* Cs₂TaOBr₄Cl (space group I4mm): hybrid DFT (HSE06) (remark: doubtful: it includes the strain energy of another functional's geometry) E_mix (ref. Cs₂TaOCl₅ and Cs₂TaOBr₅, both I4mm) 7.379 meV per atom